With r²SCAN, we obtain for hexagonal Sc3Rh3P2S [P-62m] a ρ_calc of 6.53 g/cm^3, a cohesive energy of the solid of 5.57 eV/atom and a N(E_F) of 0.259 per eV per atom. Calculations on monoclinic YAgTa2Te6 [P21/m] with r2SCAN+rVV10 yield a ρ_calc of 8.11 g/cm^3, an E_compound − E_competing phases of 164 meV atom⁻¹, a cohesive energy of the solid of 4.45 eV/atom and a N(E_F) of 0.41 per eV per atom. With r2SCAN+rVV10, we obtain for monoclinic MgNiFeSnSe4 [Pm] a ρ_calc of 5.46 g/cm^3, an E_compound − E_competing phases of 74 meV atom⁻¹, a cohesive energy of the solid of 3.84 eV/atom and a N(E_F) of 0.24 per eV per atom. Calculations on trigonal BaTi2Se5 [P-3m1] with r²SCAN yield a ρ_calc of 5.21 g/cm^3, an E_compound − E_competing phases of 46 meV atom⁻¹, a cohesive energy of the solid of 4.55 eV/atom and a N(E_F) of 0.14 per eV per atom. Measurements on ZnGeAs2 (I-42d) find a density of 5.32 g/cm³ (chalcopyrite). With r2SCAN+rVV10, we obtain for chalcopyrite ZnGeAs2 [I-42d] a ρ_calc of 5.37 g/cm^3, an E_compound − E_competing phases of -64 meV atom⁻¹ and a cohesive energy of the solid of 3.18 eV/atom. Experimentally, SrMoO4 (I41/a) has a density of 4.701 g/cm³ (tetragonal, 298 K). With r²SCAN, we obtain for scheelite-type SrMoO4 [I41/a] a ρ_calc of 4.69 g/cm^3, an E_compound − E_competing phases of -256 meV atom⁻¹ and a cohesive energy of the solid of 5.90 eV/atom. With r²SCAN, we obtain for tetragonal Fe2Ga4Al [P4/mbm] a ρ_calc of 6.84 g/cm^3, an E_compound − E_competing phases of 79 meV atom⁻¹, a cohesive energy of the solid of 3.53 eV/atom and a N(E_F) of 0.31 per eV per atom. With r²SCAN, we obtain for Zn3PtO5 [Pmma] (no spin) a ρ_calc of 7.68 g/cm^3 and a cohesive energy of the solid of 4.01 eV/atom. Calculations on trigonal YBiCoO6 [P312] with r2SCAN+U+rVV10 yield a ρ_calc of 6.73 g/cm^3 and an E_compound − E_competing phases of 108 meV atom⁻¹. With r²SCAN, we obtain for Ti4MoNi3 [Cmmm] a ρ_calc of 6.90 g/cm^3, an E_compound − E_competing phases of 30 meV atom⁻¹, a cohesive energy of the solid of 5.10 eV/atom and a N(E_F) of 0.93 per eV per atom. With r²SCAN, we obtain for orthorhombic TiNb3Te2Se4 [C2221] a ρ_calc of 6.69 g/cm^3, an E_compound − E_competing phases of 21 meV atom⁻¹, a cohesive energy of the solid of 4.83 eV/atom and a N(E_F) of 0.10 per eV per atom. With r²SCAN, we obtain for AgTiVO5 [P-1] a ρ_calc of 4.37 g/cm^3, an E_compound − E_competing phases of 38 meV atom⁻¹ and a cohesive energy of the solid of 5.67 eV/atom. With r²SCAN, we obtain for tetragonal Zr2TiO6 [I41/amd] a ρ_calc of 4.51 g/cm^3, an E_compound − E_competing phases of 58 meV atom⁻¹ and a cohesive energy of the solid of 7.22 eV/atom. With r2SCAN+rVV10, we obtain for rhombohedral Cs3TlI4 [R-3m] a ρ_calc of 4.39 g/cm^3, an E_compound − E_competing phases of 45 meV atom⁻¹ and a cohesive energy of the solid of 2.80 eV/atom. Calculations on rhombohedral Li2Ca5As2S3 [R-3m] with r2SCAN+rVV10 yield a ρ_calc of 2.94 g/cm^3, an E_compound − E_competing phases of 43 meV atom⁻¹ and a cohesive energy of the solid of 4.29 eV/atom. With r2SCAN+rVV10, we obtain for triclinic AgC2Sb [P1] a ρ_calc of 6.31 g/cm^3, an E_compound − E_competing phases of 42 meV atom⁻¹, a cohesive energy of the solid of 5.30 eV/atom and a N(E_F) of 0.17 per eV per atom. With r²SCAN, we obtain for monoclinic CoPd7Ga4 [Pm] a ρ_calc of 10.45 g/cm^3, an E_compound − E_competing phases of 46 meV atom⁻¹, a cohesive energy of the solid of 4.28 eV/atom and a N(E_F) of 0.33 per eV per atom. Calculations on BaIn2ZrSe6 [P21/c] with r²SCAN yield a ρ_calc of 5.45 g/cm^3, an E_compound − E_competing phases of 53 meV atom⁻¹ and a cohesive energy of the solid of 4.08 eV/atom. With r2SCAN+rVV10, we obtain for triclinic TeSeO [P-1] a ρ_calc of 5.33 g/cm^3, an E_compound − E_competing phases of 41 meV atom⁻¹ and a cohesive energy of the solid of 3.21 eV/atom. Calculations on monoclinic Sr2LaCoO5 [P21/m] with r2SCAN+U yield a ρ_calc of 5.62 g/cm^3 and an E_compound − E_competing phases of 127 meV atom⁻¹. With r2SCAN+rVV10, we obtain for orthorhombic BeAl2Sn2N4 [Pmc21] a ρ_calc of 5.11 g/cm^3, an E_compound − E_competing phases of 74 meV atom⁻¹, a cohesive energy of the solid of 5.08 eV/atom and a N(E_F) of 0.07 per eV per atom. With r²SCAN, we obtain for orthorhombic ZrGe7 [Pmma] a ρ_calc of 5.28 g/cm^3, an E_compound − E_competing phases of 418 meV atom⁻¹, a cohesive energy of the solid of 3.92 eV/atom and a N(E_F) of 0.34 per eV per atom. Calculations on orthorhombic Li2CdSnTe4 [Pmn21] with r2SCAN+rVV10 yield a ρ_calc of 4.81 g/cm^3, an E_compound − E_competing phases of 4 meV atom⁻¹ and a cohesive energy of the solid of 2.88 eV/atom. With r²SCAN, we obtain for orthorhombic FeHgSn2 [Aea2] a ρ_calc of 8.78 g/cm^3, an E_compound − E_competing phases of 189 meV atom⁻¹, a cohesive energy of the solid of 2.72 eV/atom and a N(E_F) of 0.49 per eV per atom. With r²SCAN, we obtain for In2B [C2] a ρ_calc of 6.37 g/cm^3, a cohesive energy of the solid of 3.61 eV/atom and a N(E_F) of 0.30 per eV per atom. With r2SCAN+rVV10, we obtain for trigonal Cr2GeTe3 [P-3] a ρ_calc of 6.21 g/cm^3, an E_compound − E_competing phases of 35 meV atom⁻¹, a cohesive energy of the solid of 3.52 eV/atom and a N(E_F) of 0.23 per eV per atom. Experiment gives Ag2ZnSiS4 (monoclinic, Pc) a density of 4.366 g/cm³ (calculated from X-ray cell). Calculations on tetragonal Ag2ZnSiS4 [I-4] with r2SCAN+rVV10 yield a ρ_calc of 4.44 g/cm^3, an E_compound − E_competing phases of -13 meV atom⁻¹ and a cohesive energy of the solid of 3.75 eV/atom. Calculations on Zn2OS [P21] with r2SCAN+rVV10 yield a ρ_calc of 4.83 g/cm^3, an E_compound − E_competing phases of 54 meV atom⁻¹ and a cohesive energy of the solid of 3.59 eV/atom. Calculations on tetragonal BaFe4As4 [P4/mmm] (spin-paired calculation) with r²SCAN yield a ρ_calc of 6.48 g/cm^3, a cohesive energy of the solid of 3.68 eV/atom and a N(E_F) of 0.669 per eV per atom. With r2SCAN+U, we obtain for rhombohedral Na9Fe4VMo5O28 [R3m] a ρ_calc of 3.78 g/cm^3 and an E_compound − E_competing phases of 35 meV atom⁻¹. With r²SCAN, we obtain for tetragonal Fe3Ni2CuSi12 [P4/mmm] a ρ_calc of 4.90 g/cm^3, an E_compound − E_competing phases of 50 meV atom⁻¹, a cohesive energy of the solid of 4.84 eV/atom and a N(E_F) of 0.30 per eV per atom. With PBEsol, we obtain for hexagonal Zr2Mn3Ga [P63/mmc] a ρ_calc of 8.07 g/cm^3, an E_compound − E_competing phases of 7 meV atom⁻¹ and a N(E_F) of 0.73 per eV per atom.